{"formula": "[PtCl2(OH)2]²⁻(aq)", "case": "square-planar geometry, singlet state", "xc": "B3LYP-D4/C-PCM with no outer waters", "O–H distance for the bond involving the most positive hydrogen atom [angstrom]": 0.969, "vibrational ZPE [kJ mol⁻¹]": 73.2, "platinum coordination number (CN)": 4}